PBE gives the (001) surface of Pd [Fm-3m] (7.8 Å film) a density of states within about 0.2 eV of the Fermi level of 2.184 states/eV per atom.

r²SCAN gives the (010) surface of YCoC2 [Amm2] (11.3 Å film) a density of states within about 0.2 eV of the Fermi level of 0.332 states/eV per atom.

PBE predicts that the NiAs-type chromium monoselenide(10-10) surface (6.5 Å slab) (remark: not the ground state) has a density of states within about 0.2 eV of the Fermi level of 0.377 states/eV per atom, a spin polarisation near the Fermi level of 77.02 % and a largest spin moment on one atom of 3.684 μB.

r2SCAN+rVV10 gives a slab cut parallel to the (10-10) plane of Ta<sub>2</sub>NbP<sub>3</sub> (~10 Å slab cut parallel to {11-20} of the hexagonal parent structure, with Zr occupying the outermost Ta sites) a density of states within about 0.2 eV of the Fermi level of 0.657 states/eV per atom.

LDA predicts that HfSnSe3Te [Cm] has a density of states within about 0.2 eV of the Fermi level of 0.304 states/eV per atom.

PBE gives a (0001) film of ScHf3 (about 10 Å thick, with Cd for the outermost Hf) a density of states within about 0.2 eV of the Fermi level of 0.982 states/eV per atom.

LDA gives the BiVN<sub>2</sub>F<sub>2</sub>(010) surface [Cmmm, orthorhombic] (11.3 Å slab) a density of states within about 0.2 eV of the Fermi level of 0.603 states/eV per atom, a spin polarisation near the Fermi level of 56.25 % and a largest spin moment on one atom of 0.952 μB.

PBEsol gives WMo2C3 [Cm] a density of states within about 0.2 eV of the Fermi level of 0.195 states/eV per atom, a shear modulus (Hill average) of 270.4 GPa, a Young's modulus (Hill average) of 657.1 GPa, a Poisson's ratio (Hill average) of 0.215, a longitudinal speed of sound in a polycrystal of 8.161 km/s and a transverse speed of sound in a polycrystal of 4.917 km/s.

PBEsol gives the body-centered cubic elemental potassium(111) surface (12.0 Å slab) (remark: doubtful) a density of states within about 0.2 eV of the Fermi level of 0.879 states/eV per atom.

PBEsol gives the NiCu(100) surface [C2/m, monoclinic] (8.1 Å slab) a density of states within about 0.2 eV of the Fermi level of 1.171 states/eV per atom, a spin polarisation near the Fermi level of -62.80 % and a largest spin moment on one atom of 0.420 μB.

PBEsol gives the ordered Ta<sub>0.5</sub>Nb<sub>0.5</sub>C(10-10) surface [R-3m, rhombohedral] (4.5 Å slab) a density of states within about 0.2 eV of the Fermi level of 0.486 states/eV per atom.

PBEsol predicts that the fluorite-type cobalt disilicide(111) surface [Fm-3m, cubic] (15.5 Å slab) has a density of states within about 0.2 eV of the Fermi level of 0.482 states/eV per atom.

PBEsol predicts that the TiMo<sub>3</sub>N<sub>2</sub>(010) surface [Imm2, orthorhombic] (8.4 Å slab) has a density of states within about 0.2 eV of the Fermi level of 0.621 states/eV per atom.

PBE gives the (001) surface of GdSb [Fm-3m] (15.3 Å film) (remark: doubtful) a density of states within about 0.2 eV of the Fermi level of 0.142 states/eV per atom and a spin polarisation near the Fermi level of 6.05 %.

PW91 predicts that the Ta<sub>3</sub>Cu(111) surface [Pm-3m, cubic] (9.3 Å slab) has a density of states within about 0.2 eV of the Fermi level of 1.223 states/eV per atom.

PBEsol predicts that the (001) surface of Al2Cu [Immm] (4.1 Å film) has a density of states within about 0.2 eV of the Fermi level of 0.389 states/eV per atom.

RPBE predicts that the (111) surface of L12 ZnPt3 [Pm-3m] (9.1 Å film) has a density of states within about 0.2 eV of the Fermi level of 1.029 states/eV per atom.

r²SCAN gives a slab cut parallel to the (11-20) plane of NiAs (nickel monoarsenide) (around 7 angstroms thick, outermost nickel swapped out for cobalt) a density of states within about 0.2 eV of the Fermi level of 0.527 states/eV per atom.

PBE predicts that the (010) surface of Nb2CN [Pmmn] (8.8 Å film) (remark: doubtful) has a density of states within about 0.2 eV of the Fermi level of 0.365 states/eV per atom.

PBE+rVV10L predicts that the face-centered tetragonal indium metal(001) surface (6.9 Å slab) has a density of states within about 0.2 eV of the Fermi level of 0.582 states/eV per atom.

PBEsol gives B1 tantalum(IV) carbide a density of states within about 0.2 eV of the Fermi level of 0.309 states/eV per atom and a mean Fermi velocity of 9.770 10⁵ m/s.

r²SCAN predicts that the SrCu<sub>2</sub>O<sub>3</sub>(100) surface [Cmmm, orthorhombic] (5.9 Å slab) has a density of states within about 0.2 eV of the Fermi level of 0.550 states/eV per atom.

PBEsol gives TiMo<sub>2</sub>Si<sub>6</sub> [C222, orthorhombic] a density of states within about 0.2 eV of the Fermi level of 0.390 states/eV per atom.

LDA predicts that the FeBC(10-10) surface [P6<sub>3</sub>mc, hexagonal] (7.1 Å slab) has a density of states within about 0.2 eV of the Fermi level of 0.648 states/eV per atom, a spin polarisation near the Fermi level of -53.41 % and a largest spin moment on one atom of 2.415 μB.

PBE predicts that a (001) film of HfGe2 (about 9 Å thick) has a density of states within about 0.2 eV of the Fermi level of 0.316 states/eV per atom.

LDA predicts that MoSiC<sub>2</sub> [P3m1, trigonal] has a density of states within about 0.2 eV of the Fermi level of 0.326 states/eV per atom and a mean Fermi velocity of 3.382 10⁵ m/s.

PBEsol predicts that the MnNi<sub>4</sub>(110) surface [I4/mmm, tetragonal] (3.4 Å slab) (remark: doubtful) has a density of states within about 0.2 eV of the Fermi level of 2.119 states/eV per atom.

PBEsol predicts that Ta3GeSi5 [C2] has a density of states within about 0.2 eV of the Fermi level of 0.344 states/eV per atom.

PW91 predicts that the ThSi2-type barium digermanide(110) surface (8.3 Å slab) has a density of states within about 0.2 eV of the Fermi level of 0.425 states/eV per atom.

PBE predicts that a nanosheet of ordered PtSe<sub>1.5</sub>Te<sub>0.5</sub> [P3m1, trigonal] (2-layer) has a density of states within about 0.2 eV of the Fermi level of 0.252 states/eV per atom.

PBE gives the CoCuAs<sub>4</sub>(110) surface [P-1, triclinic] (5.8 Å slab) a density of states within about 0.2 eV of the Fermi level of 0.608 states/eV per atom.

PBEsol gives the LuTiN<sub>2</sub>(110) surface [P4/mmm, tetragonal] (4.5 Å slab) a density of states within about 0.2 eV of the Fermi level of 0.504 states/eV per atom.